r2SCAN-D4//ωB97X-D3(BJ) predicts that the gas-phase dissociative electron attachment e⁻ + TaEtCl3 → TaCl3 + C2H5⁻ (remark: not checked against measurements; a ground state's spin is unsure) has a thermochemical threshold at 0 K of 3.01 eV.
r2SCAN molecular dynamics gives the recoil ejection of Si(CH3)2 from the surface of amorphous SiO2 with 4.1 Si-CH3 per nm² (kick along the outward normal to the group Si(CH3)2 as a whole, which has 2 Si-O bonds to the surface and whose Si lies 2.64 Å below the highest atom, 1.45 nm² cell at 0 K, one trajectory after a recoil of 15.83 eV) (remark: a learned potential made the glass) a restoring force on the Si(CH3)2 group at t = 72.18 fs of 0.72 eV/Å, a restoring force on the Si(CH3)2 group at t = 89.35 fs of 4.14 eV/Å, a restoring force on the Si(CH3)2 group at t = 116.35 fs of -0.18 eV/Å, a restoring force on the Si(CH3)2 group at t = 150.71 fs of 1.20 eV/Å, a restoring force on the Si(CH3)2 group at t = 189.79 fs of -0.21 eV/Å and a restoring force on the Si(CH3)2 group at t = 233.27 fs of 0.44 eV/Å.
r2SCAN with semicore states predicts that an O atom (bonded to 2 In and 1 Ga at 1.79 to 2.18 Å) in InGaZnO4 in the amorphous state (defect-free, quenched sample 7) (remark: such values missed their lab check; a learned potential made the glass) has an oxygen-17 quadrupolar coupling C_Q of 3.59 MHz.
PBE0-D3(BJ)/SMD//B3LYP-D4 predicts that H3O⁺-mediated Si–N hydrolysis in the SiN_x cluster model Si(NH2)2(OH)-NHSiH3 in aqueous acid (no further explicit waters, etchant at 1 mol/L, associative path) (remark: this method missed its lab check; with so few waters the separated reactants lie too high, so the etchant seems too reactive) has a ΔG(separated reactants → product complex) at 25 °C of -120.0 kJ mol⁻¹.
ωB97X-D3(BJ) predicts that gaseous W(CO)3(PH3)⁻ (doublet, anion of: tricarbonyl(phosphine)tungsten) has a highest integrated spin density on one carbonyl ligand (Hirshfeld partitioning) of 0.20 and a Hirshfeld fragment spin of the phosphane ligand of 0.17.
r2SCAN+rVV10//rev-vdW-DF2 gives the reaction Al(Me-amd)(C2H5)* → Al(C2H5)* + Me-amd* on Al-terminated θ-CuAl2(001) (Me-amd: N,N'-dimethylacetamidinate) (remark: the same calculation in rev-vdW-DF2 missed its lab check; the saddle has no imaginary mode on a rigid slab; DFT didn't follow the whole path) a transition-state energy relative to the adsorbed reactant of 0.85 eV.
r2SCAN gives the bcc Mo(110) / Al2Mo-terminated R-3c Al5Mo(0001) junction (listed from the bottom up, matched at 15:5 surface cells, strained by up to 2.7%, close-packed rows parallel) (remark: an idealized interface) a net Bader charge per unit area of the lower Mo of -3.3 e/nm² and a net Bader charge per unit area on the top Al5Mo of 3.3 e/nm².
ωB97X-D3(BJ) gives gaseous MoO2(OOH)Br a dipole moment of 2.59 D.
LAK on r2SCAN geometries gives an O atom (bonded to 2 In and 2 Zn; 2.70 Å from the defect) (the lower in coupling of 2 such) at an O vacancy holding one H (charge -1; as H on metal; the missing O was bonded to 3 In and 1 Zn; nearest metals In at 1.7 Å, In at 2.3 Å, In at 2.5 Å, In at 2.5 Å and Zn at 3.5 Å) in indium zinc oxide (amorphous, 1 In per 1 Zn) (remark: such values missed their lab check; a learned potential made the glass; it may ionize in a larger cell; metals trap two of the electrons, and in HSE06 such forms are almost never as stable as charge +1) an oxygen-17 quadrupolar coupling C_Q of -1.92 MHz.
ωB97M-V/C-PCM//B3LYP-D4 gives the aqueous cleavage of the P-O bond of PO(OH)2-OSi(OH)3 (a cluster model of phosphosilicate glass) by HF with H3O⁺ (3 further explicit waters, etchant at 1 mol/L, its parts already together, associative path) (remark: this method missed its lab check) a ΔG(separated reactants → product complex) at 25 °C of 12.7 kJ mol⁻¹.
r2SCAN+rVV10 gives interstitial Zn in 2H-WSe2 [P63/mmc] (remark: the spin is unsure; a lower state may be missing) a number of singly occupied orbitals in the +2 charge state of 0.0, a number of singly occupied orbitals in the +1 charge state of 1, a number of singly occupied orbitals in the 0 charge state of 0.0 and a local magnetic moment on the Zn atom in charge state +1, within its PAW sphere of 0.15 Bohr magnetons.
CCSD(T)//PBE0-D3(BJ) predicts that the gas-phase reaction SeI2 + H2O → SeI(OH) + HI (remark: not checked against measurements) has a ΔH_rxn at 298 K of 99.7 kJ mol⁻¹.
RPBE//r2SCAN+rVV10 predicts that the reaction In(CH3)3(g) → In(CH3)2* + CH3* (dissociative adsorption) at the two atoms of one dimer (bare As and bare As) on clean GaAs(001) beta2(2x4) (the dimer is a top one, 2.55 nm² cell) (remark: r2SCAN+rVV10 missed its lab check on barriers) has an activation energy from the adsorbed state of 1.22 eV, an apparent activation energy (TS relative to the separated reactants) of 1.42 eV, a reverse activation energy of 1.80 eV and an overall reaction barrier, maximum energy rise from any state to a subsequent state of 1.42 eV.
r2SCAN gives Ge-doped Σ3 (111)[1-10] symmetric tilt grain boundary of fcc Cu (one solute atom per 0.66 nm²) (remark: not checked against measurements) an E_seg^FS (substitutional site in bulk Cu → most stable site on either fracture surface, negative = bound) of -0.85 eV.
ωB97M-V without VV10//ωB97X-D3(BJ) predicts that gaseous Hf(OiPr)3 (name: triisopropoxohafnium) (remark: not checked against measurements) has an average static electronic dipole polarizability of 26.8 Å^3.
transition-state theory on optB88-vdW//r2SCAN+rVV10 (no better than guessing on published processes) predicts that the initial uptake of MoOCl4 after the inhibitor acetylacetone (enol) (100 Pa; a full layer wherever it stays) on W(110) (clean) vs. a-SiO2 (4.1 OH nm⁻²) (precursor at 10 Pa) (remark: r2SCAN+rVV10 missed its lab check on sticking probabilities; first steps on ideal surfaces, not a film's selectivity; one patch of a glass that a learned potential made; the limits are for a further step that takes 1 s or no time; the slab has a lower form; this approach missed its lab check on selectivity; uptake on W(110) is rough) has a lower estimate of log10 of the relative uptake rate, W(110) vs. SiO2, at T = 250 °C of -7.0, a lower estimate of log10 of the relative uptake rate, W(110) vs. SiO2, at T = 400 °C of -8.4, a lower estimate of log10 of the relative uptake rate, W(110) vs. SiO2, at T = 550 °C of -9.3, an upper limit of log10(R_W(110)/R_SiO2) for uptake at 250 °C of 1.1, an upper limit of log10(R_W(110)/R_SiO2) for uptake at 400 °C of 1.4 and an upper limit of log10(R_W(110)/R_SiO2) for uptake at 550 °C of 1.3.
RPBE ΔSCF on r2SCAN+rVV10 geometries gives a Si atom (bonded to 2 H, and to 2 Ni of the surface) of intact adsorbed SiH4 on pristine NiAl (110) facet (coverage 1.08 per nm²) (remark: not checked against measurements; partly dissociated, with a bond stretched by over 18%) a shift in Si 2p3/2 core ionisation energy (binding energy plus adsorbate-free surface work function) relative to silicon attached to 4 H in SiH4 gas of -2.30 eV.
CCSD(T)//PBE0-D3(BJ) gives the gas-phase reaction Si2H6 → SiH4 + SiH2 (remark: the same calculation in ωB97M-V missed its lab check) a ΔrH(298 K) of 221.7 kJ mol⁻¹.
r2SCAN+rVV10 predicts that the reaction Hf-O + H2O → Hf-OH + H-O of one molecule with one Hf-O bond in HfO2 in the amorphous state (at one 2.48 Å bond picked as typical, with the attacked Hf bonded to 7 O, and the leaving O to 3 Hf at angles of 96° and 138° to the bond) (remark: a learned potential made the glass; other bonds change too; includes a lasting rearrangement of the glass) has a zero-point correction ΔE_ZPE for the intact molecule adjacent to the bond before reaction (vs. isolated molecule and pristine glass) of 0.12 eV and a transition-state ΔZPE with respect to the free molecule and the bare glass of 0.04 eV.
LDA gives wurtzite GaN containing 33.3 at.% indium relative to total cations ((0001) film at -3% biaxial strain, one quasi-random Ga32In16N48 cell) (remark: not checked against measurements) an open-circuit LA velocity along c, vL^D of 7.60 km/s.
HSE06 on r2SCAN+rVV10 geometries gives wurtzite GaN containing 16.7 at.% boron relative to total cations ((0001) film at -2% biaxial strain, one quasi-random Ga40B8N48 cell) (remark: this method missed its lab check) a calculated bandgap (counting any defect levels) of 3.74 eV.
optB88-vdW//rev-vdW-DF2 gives Ti8C5 [R-3m, no. 166] (remark: not checked against measurements) a harmonic-level free energy change on formation from the elements at 200 °C of -0.789 eV atom⁻¹, a harmonic-level free energy change on formation from the elements at 300 °C of -0.784 eV atom⁻¹ and a harmonic-level free energy change on formation from the elements at 400 °C of -0.779 eV atom⁻¹.
HSE06 gives a Ge vacancy near the interface of SiO2 on Si0.75Ge0.25(001) strained to Si (6.3 Å into the Si0.75Ge0.25 from interface 1, at a site bonded to 1 Ge + 3 Si) (remark: one site in one model; this method missed its lab check) an isotropic hyperfine coupling constant A_iso of the 29Si nucleus with the most spin density, charge state +1 of -293.5 MHz.
r2SCAN gives Pbcn-phase Hf0.5Zr0.5O2 with Bi substituting 12.5% of the cations, compensated by O vacancies at 3.12% of O sites (stress-free, one quasi-random Hf14Zr14Bi4O62 cell) (remark: not checked against measurements) a shortest pseudocubic lattice parameter of 5.004 Å, a median of the three pseudocubic lattice parameters of 5.255 Å and a longest pseudocubic axis of 5.726 Å.
optB88-vdW//rev-vdW-DF2 predicts that the reaction Al(N(CH3)2)(C2H5)* → Al(C2H5)* + N(CH3)2* on Al/Sc-terminated Al3Sc(111) (remark: this method puts whole depositions too far uphill) has a ΔrE for separately adsorbed species of 0.40 eV.
optB88-vdW//rev-vdW-DF2 predicts that cyclo[CH2CH2CHCHCH] adsorbed on Al-terminated γ-TiAl(110) (remark: the same calculation in rev-vdW-DF2 missed its lab check) has a reaction energy of formation from gaseous CH4 and gaseous H2 of 4.71 eV.
ωB97M-V/SMD//B3LYP-D4 predicts that the aqueous cleavage of the Si-O bond of Si(OH)2-O in the ring Si(OH)2O(SiH2O)3 (a cluster model of SiO2) by F⁻ (3 further explicit waters, etchant at 1 mol/L, associative path) (remark: this method missed its lab check) has an activation free energy at 25 °C (largest rise from the reactants or any earlier minimum) of 57.9 kJ mol⁻¹, a lg(k/s⁻¹) per bond from Eyring theory at 25 °C and c(etchant) = 1 mol/L of 2.7 and a log10 k_Eyring (second order, per bond, k in L mol⁻¹ s⁻¹, dilute limit, 25 °C) of 2.7.
RPBE//rev-vdW-DF2 predicts that the reaction AlH(CH3)2* + RuF5* → AlH(CH3)2F* + RuF4* on the Al-terminated RuAl(100) surface (remark: this method puts whole depositions too far uphill) has a ΔrE for separately adsorbed species of -1.91 eV.
r2SCAN+rVV10 on rescaled rev-vdW-DF2 geometries gives one Mo-for-Si substitution 4.2 Å deep in TaSi2(10-12) with Si termination (remark: the same calculation in rev-vdW-DF2 missed its lab check on pure metals) a ΔE_sub (Mo from Mo(s), Si to Si(s)) of 2.23 eV.
rev-vdW-DF2 gives surface-bound cyclo-CH(SiCl3)CHCHCHCH on Si-terminated, (210)-oriented TiSi (unit cell with b < c < a) an adsorption zero-point energy difference, adsorbed minus free state of -0.01 eV, a sum of net atomic Bader charges over the adsorbate of -0.17 e, an adsorption-induced work function change at a coverage of one adsorbate per 0.97 nm² of -0.47 eV and a highest unscaled harmonic adsorbate frequency ω_max of 3135 cm^-1.
r2SCAN predicts that an extra Rh atom in hydrogenated amorphous silicon carbonitride (SiCN:H) with 39% H (charge -1, Fermi level at mid-gap, mean over cells' lowest sites) (remark: not checked against measurements; the glass is a bond-switching model) has a solution energy relative to bulk Rh of 1.59 eV and a solution energy relative to an isolated Rh atom of -3.81 eV.
HSE06+D3(BJ) gives an undercoordinated O with one Hf neighbor near the interface of amorphous HfO2 on monolayer WS2 (2.0 Å into the amorphous HfO2 from interface 1) (remark: one site in one model) a total spin magnetisation in charge state -1 of 0.00 Bohr magnetons, a nearest-neighbour distance of the O atom (O–Hf), q = -1 of 1.886 Å and an atomic charge of O in the intrinsic atomic orbital basis, charge state -1 of -0.73 e.